Calculated properties

Task: estimate the PBE+U result for Eu3Ir4Pb4 [I-43m].
Answer: average volume per atom 26.1 Å³ per atom

Task: estimate the DFT-PBE result for Ga4As3Bi [P-4m2, #115].
Answer: average volume per atom 26.0 Å³ per atom

Task: estimate the DFT-r2SCAN result for the indium gallium phosphide In2GaP3 [P3m1, #156].
Answer: ΔHf -0.38 eV atom⁻¹

Q: What does r2SCAN+rVV10 give for Ge2Ga2Te5 [P-3m1, #164] (-1.2% biaxial strain in the (0001) plane) (remark: doubtful)?
A: The ΔE vs. the undeformed cell is 2.393 meV per atom.